{"compound": "Co_Al substitutional defect at the coincidence-site interface of RuAl(110) and cubic (3C) SiC(111) with Si termination", "system": "energetically preferred site, 1.64 nm² of interface per solute atom, 13:20 surface cells matched at 16.1°, mismatch strain of 0.8% and -1.3% taken up by SiC", "method": "DFT (r2SCAN)", "remark": "an idealized interface, with no sites tried inside the SiC", "distance from the Co solute to the nearest Si atom [angstrom]": 2.34, "distance from the Co solute to the nearest Ru atom [angstrom]": 2.46, "distance from the Co solute to the nearest Al atom [angstrom]": 2.89, "Bader charge of the Co solute [e]": 0.01, "μ_Hirshfeld(Co solute) [μ_B]": 1.82, "Voronoi volume of the Co solute [Å^3]": 13.2}